Computed values

beta-germanium nitride, (0001)-oriented surface, d$_{slab}$ = 4.6 Å | HSE06@PBE | computed E$_{g}$ (direct): 1.607 eV
C in Ia-3, Sn substituting for C, 1 in 32 | HSE06@PBE | computed largest energy gap near the Fermi level: 2.567 eV | computed HOMO-LUMO gap: 2.567 eV [measured: undoped C (diamond, Fd-3m): band gap = 5.4 eV (298 K)]
vanadium dioxide(R) | PBEsol | formation energy from the elements: -2.47 eV/atom [measured: formation enthalpy = -713 kJ/mol (tetragonal)]
rhombohedral Ga$_{2}$SeS in R3m, No. 160, 2D form, 3L | HSE06@PBE (remark: doubtful) | ionisation energy: 5.54 eV
rock salt barium oxide, (110)-oriented surface, d$_{slab}$ = 6.0 Å | PBE | ionisation energy: 2.48 eV [measured: BaO (Fm-3m): ionisation energy = 5 eV (photoemission threshold)]
orthorhombic PtHfSi in Pnma, No. 62, Al$_{Si}$ defect, 1-in-8 replacement | MACE-MPA-0 (machine-learned potential) | substitutional energy: 0.44 eV
alpha-silicon nitride, O$_{N}$ defect (site 4 of 4), 1-in-16 replacement | SevenNet-0 (machine-learned potential) | substitutional energy: -1.52 eV
hexagonal vanadium disilicide, (0001)-oriented surface, d$_{slab}$ = 8.4 Å | r²SCAN | magnetic moment per atom: 0.29 μB/atom
MoNiSi in F-43m, (110) surface, 5.9 Å film | PBEsol | nearest-neighbor distance averaged over all atoms: 2.353 angstrom | slab thickness between the outermost nuclei: 4.025 angstrom | closest atom–atom distance: 2.302 angstrom
antifluorite Mg2Ge in Fm-3m, neutral Li interstitial, 24-atom cell | PBEsol | largest displacement of a host atom: 0.081 angstrom
orthorhombic SbNbTe$_{4}$ in Pmn2$_{1}$, No. 31, 2D form, 2L | PBE+D3(BJ) | nearest-neighbor distance averaged over all atoms: 2.874 angstrom | vertical distance between the top and bottom atoms: 12.04 angstrom | mean interlayer d-spacing: 7.260 angstrom
orthorhombic VTiSi$_{4}$ in F222, No. 22, (110)-oriented surface, d$_{slab}$ = 4.1 Å | PBEsol | computed bandgap: 0.00 eV
hexagonal ZrSiC$_{2}$ in P6$_{3}$mc, No. 186, (10$\bar{1}$0)-oriented surface, d$_{slab}$ = 14.2 Å | LDA | ionisation energy: 3.52 eV
PdPtCd4Zn2 in Pmm2, neutral Zn vacancy (next to 8 Cd, 2 Pd and 2 Zn), 32-atom cell | PBE | average outward breathing displacement of the defect's nearest neighbours: -0.039 angstrom | largest displacement of a host atom: 0.397 angstrom
B1 niobium carbide, (001)-oriented surface, d$_{slab}$ = 6.7 Å | LDA | N(E) within ~0.2 eV of E$_{F}$: 0.399 states/eV per atom
orthorhombic MoWTa in Fmm2, No. 42 | PET-MAD-S 1.6 (machine-learned potential) | V/N: 16.5 Å3/atom
orthorhombic WNbO$_{4}$ in Cmmm, No. 65 | r²SCAN | V/N: 11.4 Å3/atom
ZrBr in R-3m, sheet, 1 layer | PBE (remark: doubtful) | N(E) within ~0.2 eV of E$_{F}$: 0.197 states/eV per atom
tungsten ditelluride, 2D form | HSE06 | computed largest energy gap near the Fermi level: 1.806 eV | computed HOMO-LUMO gap: 1.806 eV
trigonal NbWSe$_{2}$Te$_{2}$ in P3m1, No. 156 | PBE+D3(BJ) | N(E) within ~0.4 eV of E$_{F}$: 0.470 states/eV per atom
Hg$_{2}$Th, (11$\bar{2}$0) slab, about 7 Å thick, with indium in place of the outermost mercury | PBEsol | N(E) within ~0.2 eV of E$_{F}$: 1.058 states/eV per atom
BaTe, (110) film, about 10 Å thick, with Sr for the outermost Ba | PBEsol | E$_{vac}$ − E$_{CBM}$: 2.80 eV
orthorhombic WNb$_{2}$CN$_{2}$ in Amm2, No. 38, neutral V$_{N}$ defect (next to 2 Nb and 4 W), 30-atom cell, chemical potentials of the pure elements | MACE-MPA-0 (machine-learned potential) | defect formation enthalpy ΔH$_{f}$: 2.10 eV
orthorhombic Al$_{2}$Ga$_{2}$InP$_{5}$ in Imm2, No. 44, Si$_{Al}$ defect (site 2 of 2), dopant: Si, 10% | LDA | a-axis lattice constant: 3.879 angstrom | unit-cell parameter b: 3.881 angstrom | unit-cell parameter c: 27.46 angstrom | mean distance between the dopant and its 4 nearest neighbours: 2.277 angstrom | per-atom volume change ΔV/V$_{0}$: -0.734 %